{"compound": "amorphous In-Ga-O with In:Ga = 2:1", "system": "Ga atom (with a share of the trapped electrons; neighbours O at 1.85, 1.87 and 1.89 Å; nearest metal In at 2.79 Å; 1.69 Å from the defect) at an O vacancy (charge 0; the missing O was bonded to 2 In and 1 Ga; nearest metals In at 1.6 Å, Ga at 1.7 Å, In at 2.6 Å, In at 3.3 Å and In at 3.6 Å)", "method": "HSE06 on r2SCAN geometries", "remark": "such values missed their lab check; a learned potential made the glass; the sign means little, as η is near 1", "quadrupole coupling C_Q of ⁷¹Ga [MHz]": 10.6, "field-gradient asymmetry η": 0.79}
{"compound": "gaseous NiH(acac)", "system": "name: (acetylacetonato)hydridonickel", "method": "G0W0@ωB97X-D3(BJ)//ωB97X-D3(BJ)", "remark": "not checked against measurements", "binding energy of occupied level 31 (counted from the highest, with levels of like energy grouped) [eV]": 16.8, "binding energy of occupied level 32 (counted from the highest, with levels of like energy grouped) [eV]": 17.1, "binding energy of occupied level 33 (counted from the highest, with levels of like energy grouped) [eV]": 18.1, "binding energy of occupied level 34 (counted from the highest, with levels of like energy grouped) [eV]": 19.6, "binding energy of occupied level 35 (counted from the highest, with levels of like energy grouped) [eV]": 22.9, "binding energy of occupied level 36 (counted from the highest, with levels of like energy grouped) [eV]": 24.2}
{"compound": "diamond cubic Si", "system": "(Cr_i–Zn_Si) defect complex, charge +1, spin 3/2, about C3v symmetry, nucleus: Zn with 4 Si at 2.28 to 2.55 Å and 1 Cr at 2.45 Å, part of the defect, 2.45 Å from the atom with the most spin", "method": "DD-PBE0 on HSE06 geometries", "remark": "may be spin-contaminated; rough, as it's sensitive to the k-mesh; the isotropic part lacks core polarization", "isotropic ⁶⁷Zn hyperfine coupling a [MHz]": 2.32, "axial ⁶⁷Zn hyperfine coupling b (A∥ = a + 2b) [MHz]": 1.67}
{"compound": "protonolysis reaction NbH3Cl2(g) + H2(g) → NbH4Cl(g) + HCl(g)", "method": "ωB97X-D3(BJ)", "reaction entropy at 298 K and 1 bar [J/(mol K)]": 32.6, "zero-point contribution to the reaction enthalpy [kJ/mol]": 1.9}
{"compound": "gaseous BMe3(PMe3)", "system": "name: trimethyl(trimethylphosphine)boron", "method": "G0W0@ωB97X-D3(BJ)//ωB97X-D3(BJ)", "remark": "not checked against measurements", "binding energy of occupied level 11 (counted from the highest, with levels of like energy grouped) [eV]": 20.9, "binding energy of occupied level 12 (counted from the highest, with levels of like energy grouped) [eV]": 22.1, "binding energy of occupied level 13 (counted from the highest, with levels of like energy grouped) [eV]": 23.1, "binding energy of occupied level 14 (counted from the highest, with levels of like energy grouped) [eV]": 25.0}
{"compound": "amorphous Ta2O5 with 4.7 OH per nm²", "system": "C atom (in C12H29N3Ta; bonded to N and 3 C) of the adsorbed product of the step O-H* + Ta(NtBu)(NEt2)3 → O-Ta(NtBu)(NEt2)2* + HNEt2, coverage 0.79 per nm²", "method": "PBEsol ΔSCF on r2SCAN+rVV10 geometries", "remark": "not checked against measurements; one small patch, and a learned potential made the glass; the surface is metastable, as it has a lower form; the product may have lower forms", "core-level C 1s binding-energy shift (relative to C bonded to N and 3 C in gaseous Ta(NtBu)(NEt2)3) [eV]": -0.99}
{"compound": "rupture of the Si–N linkage upon HF2⁻ attack on SiF3–NHSiF3 (a molecular model of silicon nitride) in aqueous media", "system": "3 further explicit waters, etchant at 1 mol/L, associative path", "method": "ωB97M-V/SMD//B3LYP-D4", "remark": "this method missed its lab check; ωB97M-V's Si-N barriers are far below those from measured etch rates", "Gibbs energy barrier at 25 °C (largest rise from the reactants or any minimum reached first) [kJ/mol]": 35.6, "log10 of the Eyring rate per bond in s⁻¹ (25 °C, 1 mol/L of etchant)": 6.6}
{"compound": "wurtzite GaN with Be on 8.33% of the cation sites and Si on 8.33% of the cation sites", "system": "stress-free, one quasi-random Ga40Be4Si4N48 cell, lowest unconstrained path found for polarization reversal in 48 formula units", "method": "DFT (r2SCAN)", "remark": "not checked against measurements", "switching barrier [meV per formula unit]": 99.1}
{"compound": "fluorinated monoclinic ZrO2(-111), with 18.0 F per nm²", "system": "ligand transfer F* + TiCl4 → Cl* + TiFCl3, which hands Cl to a top Zr atom (originally bonded to 5 F and 3 O; already with 1 Cl in place of as many F), 1.33 nm² cell", "method": "RPBE//r2SCAN+rVV10", "remark": "not checked against measurements; the starting surface has a lower form; the surface is metastable, as it has a lower form", "energy of the most strongly bound state found (relative to the separated reactants) [eV]": 0.70}
{"compound": "4H-SiC", "system": "(Si_C–Sc_Si) defect complex, 4H polytype, charge 0, spin 1/2, on the quasi-cubic site of C and the quasi-cubic site of Si, about C3v symmetry, nucleus: C with 4 Si at 1.96 to 1.99 Å and 1 Sc at 2.28 Å, 4.81 Å from the atom with the most spin", "method": "hybrid DFT (HSE06)", "principal ¹³C hyperfine value (smallest in size) [MHz]": -1.69, "principal ¹³C hyperfine value (middle in size) [MHz]": -1.69, "principal ¹³C hyperfine value (largest in size) [MHz]": 2.58, "core-polarization part of the isotropic ¹³C hyperfine coupling [MHz]": -0.98}
{"compound": "a-Al2O3 with OH (reconstructed) + 5.4 HF nm⁻²", "system": "recoil ejection of H2O from the surface, kick along the outward normal to the group H2O as a whole, which has no covalent bonds to the surface and whose O lies 0.96 Å below the highest atom, 1.11 nm² cell at 0 K", "method": "r2SCAN molecular dynamics", "remark": "not checked against measurements; may be off, as the trajectory didn't conserve energy well; a learned potential made the glass", "outward kinetic energy left to the H2O once it has escaped (estimated after a recoil of 1.136 eV) [eV]": 0.02}
{"compound": "normal spinel MgAl2O4", "system": "Sr_Mg, in the growth that favours it most, with chemical potentials relative to the elements of -5.35 eV for Sr and -4.89 eV for Mg", "method": "r2SCAN with HSE06 band edges + a polaron self-interaction correction", "remark": "not checked against measurements", "formation energy with Fermi level at valence band top (charge +1) [eV]": 1.44}
{"compound": "amorphous In-Zn-O with In:Zn = 1:1", "system": "O atom (neighbours Zn at 1.85 Å (which has 3 O), Zn at 2.01 Å (4 O), Zn at 2.07 Å (4 O), In at 2.09 Å (5 O); 3.67 Å from the defect) at an O vacancy (charge +2; the missing O was bonded to 1 In and 2 Zn; nearest metals Zn at 2.0 Å, In at 2.1 Å, Zn at 2.4 Å, Zn at 3.4 Å and Zn at 3.4 Å), 1 eV broadening, energy scale calibrated to ZnO's measured peak", "method": "r2SCAN with half a core hole", "remark": "not checked against measurements; a learned potential made the glass; includes a lasting rearrangement of the glass", "peak cross-section of the O K-edge absorption (1st of 4 peaks) [Mb]": 1.00, "peak cross-section of the O K-edge absorption (2nd of 4 peaks) [Mb]": 1.03, "peak cross-section of the O K-edge absorption (3rd of 4 peaks) [Mb]": 0.56, "peak cross-section of the O K-edge absorption (4th of 4 peaks) [Mb]": 0.60}
{"compound": "β-Ga2O3", "space_group": "C2/m, monoclinic", "system": "(S_O–Be_Ga) defect complex, charge +3, on the O site with 4 Ga at 1.87 to 2.07 Å and the Ga site with 6 O at 1.94 to 2.07 Å, atom: S with 2 O at 1.58 to 1.59 Å, 1 Be at 2.12 Å and 1 Ga at 2.48 Å, part of the defect", "method": "DFT (r2SCAN)", "Bader charge of S (ground state) [e]": 1.19}
{"compound": "hexagonal HfB2", "space_group": "P6/mmm, hexagonal", "system": "AlB2-type structure, in tension along [0001], other stresses relaxed", "method": "RPBE", "true tensile stress (at 30% tensile strain) [GPa]": 53.1, "true tensile stress (at 32.5% tensile strain) [GPa]": 53.1, "true tensile stress (at 35% tensile strain) [GPa]": 52.7, "true tensile stress (at 37.5% tensile strain) [GPa]": 51.9}
{"compound": "Co at the Σ3 (112) symmetric tilt boundary with a [1-10] tilt axis in fcc copper", "system": "substituting for Cu, 1.6 solute atoms per nm²", "method": "DFT (r2SCAN)", "remark": "the solute's site lies off the boundary plane", "shortest Co-Cu distance [Å]": 2.47, "Bader charge of the Co solute [e]": 0.22, "expansion normal to the boundary, relative to the clean one [Å]": 0.01, "magnetic moment of the Co solute [μB]": 1.87}
{"compound": "HfZrO4", "space_group": "Pc, monoclinic", "system": "(Y_Hf–W_Hf) defect complex, polar orthorhombic phase, Hf and Zr in alternate (001) planes, charge -1, spin 1, about C1 symmetry, nucleus: Y with 7 O at 2.16 to 2.35 Å, part of the defect, 3.51 Å from the atom with the most spin", "method": "DD-PBE0 on HSE06 geometries", "net spin on the atom (in its Voronoi cell) [electrons]": 0.002}
{"compound": "yttrium diffusion in the Rh lattice", "method": "DFT (r2SCAN)", "remark": "this method missed its lab check", "migration barrier of the pair of substitutional Y and a vacancy on Rh sites [eV]": 1.80}
{"compound": "interstitial O near the interface of orthorhombic Hf0.5Zr0.5O2(100) on amorphous Al2O3", "system": "0.6 Å into the orthorhombic Hf0.5Zr0.5O2 from interface 1, bonded to 1 Hf + 1 O + 1 Zr at charge 0, bonded to 2 Al + 1 Hf + 1 Zr at charge -2", "method": "hybrid DFT (HSE06)", "remark": "one site in one model; a metastable level; the defect moves or rebonds away from this site; this method missed its lab check", "transition level above valence band of orthorhombic Hf0.5Zr0.5O2 (0/-1) [eV]": 3.05, "transition level below conduction band of orthorhombic Hf0.5Zr0.5O2 (0/-1) [eV]": 2.52, "transition level above valence band of amorphous Al2O3 (0/-1) [eV]": 2.73, "transition level below conduction band of amorphous Al2O3 (0/-1) [eV]": 2.71}
{"compound": "W(110), with half a layer of O in threefold hollows (2×1)", "system": "surface W atom (bonded to O and 10 W, and to C of the adsorbate; 1.1 Å below the adsorbate-free surface's top heavy atom; one of 2 alike) beside reacted Mo(CO)6 (split into C5MoO5 (on O) and CO (on W)), coverage 0.88 per nm²", "method": "r2SCAN+rVV10", "remark": "other products may be lower", "bond length W-O [Å]": 2.14, "shortest bond length W-W [Å]": 2.66, "longest bond length W-W [Å]": 3.29, "bond length W-C (to the adsorbate) [Å]": 2.00}
{"compound": "monoclinic InGaZnO4", "space_group": "P2/m, monoclinic", "system": "(N_O–N_O) defect complex, Ga and Zn ordered in rows, charge +2, spin 1, on the O site with 2 Ga and 2 Zn at a mean 1.99 Å and the O site with 3 In and 1 Zn at a mean 2.12 Å, about C1 symmetry, nucleus: N with 1 N at 1.29 Å, 1 Ga at 2.00 Å and 2 Zn at 2.08 to 2.19 Å, part of the defect, 1.29 Å from the atom with the most spin", "method": "hybrid DFT (HSE06)", "remark": "the ground state is unsure", "principal ¹⁴N hyperfine value (smallest in size) [MHz]": -5.72, "principal ¹⁴N hyperfine value (middle in size) [MHz]": 13.4, "principal ¹⁴N hyperfine value (largest in size) [MHz]": 30.8, "core-polarization part of the isotropic ¹⁴N hyperfine coupling [MHz]": -17.9}
{"compound": "Mn at the coincidence interface of Ir(111) with Al-terminated α-Al2O3(0001)", "system": "most stable interstitial site, one solute atom per 0.77 nm², matched at 3:1 surface cells, rotated by 30°, Al2O3 strained by -1.1% and -1.1%", "method": "DFT (r2SCAN)", "remark": "not checked against measurements; an idealized interface, with no sites tried inside the Al2O3; the cell's two interfaces act on each other across the thin layer", "segregation energy from a substitutional site in bulk Ir (negative if bound) [eV]": 0.51}
{"compound": "monoclinic (P21/c) HfO2 with Ca on 6.25% of the cation sites and Nb on 12.5% of the cation sites", "system": "stress-free, one quasi-random Hf26Nb4Ca2O64 cell", "method": "r2SCAN+rVV10", "effective coordination number of O": 3.3, "mean bond length of O [Å]": 2.116}
{"compound": "Sc/P co-substituted Pca2₁ HfO2 (Sc on 6.25% of cation sites, P on 6.25% of cation sites)", "system": "stress-free, one quasi-random Hf28Sc2P2O64 cell", "method": "HSE06 on r2SCAN+rVV10 geometries", "remark": "not checked against measurements", "calculated band gap (counting any defect levels) [eV]": 5.9}